Simulation summary

Yb₃Sn₅ in Cmcm by r2SCAN meta-GGA → ħω_p 2.60 eV, root mean square (RMS) electron velocity on the Fermi surface 3.45 ×10⁵ m/s, product of resistivity and mean free path 27.2 ×10⁻¹⁶ Ω m², min. plasma freq. 2.30 eV, plasma frequency along the direction where it is highest 2.85 eV, ρ_0λ along the best axis 24.3 ×10⁻¹⁶ Ω m²